Calculated properties

2H-CdI2
functional: r2SCAN, averaged at 300 K
average hole effective mass: 0.96 m_e

tetragonal BaLaIn2 (space group P4/mmm)
functional: r²SCAN
formation enthalpy: -0.6 eV per atom

orthorhombic LaGaSb2 (space group C2221)
functional: PBEsol
electron-phonon-coupling-weighted log-average phonon energy: 11.0 meV
electron–phonon coupling constant times mean square phonon energy: 66 meV²

Na4CdAs2 (space group R-3m)
functional: r2SCAN+rVV10
magnetic moment per atom: 0.0 μB/atom

monoclinic Li3CoF5 (space group P21/c)
functional: r2SCAN+U
formation enthalpy: -2.9 eV per atom

tetragonal Hg4SiO4 (space group I41/a)
functional: r²SCAN
ρ: 9.26 g cm⁻³
energy relative to competing phases: 50 meV per atom
energy of cohesion: 3.15 eV per atom

rhombohedral Zr2WC2P (space group R3m)
functional: r²SCAN
average volume per atom: 14 Å³/atom

rhombohedral Ra2P2S6 (space group R-3m)
functional: r2SCAN+rVV10
average volume per atom: 26 Å³/atom

alpha-BiF3
functional: r²SCAN
mh* along the heaviest direction: 2.07 m_e
energy separation between the highest and second-highest valence bands at the VBM k-point: 0.51 eV
smallest splitting between the lowest and next conduction bands near the conduction band minimum: 2.37 eV
minimum energy spacing between the highest and second-highest valence bands near the band edge: 0.15 eV
average effective mass of the heavier carrier: 2.07 m_e
average effective mass m* of the heavier charge carrier relative to that of the lighter one: 3.56

AlBS4 (space group C2/m)
functional: r²SCAN
calculated band gap: 2.0 eV

triclinic HgPSe2S (space group P-1)
functional: rev-vdW-DF2
calculated band gap: 1.0 eV

trigonal Ba2PtCl2 (space group P-3m1)
functional: r2SCAN+D3
average volume per atom: 32 Å³/atom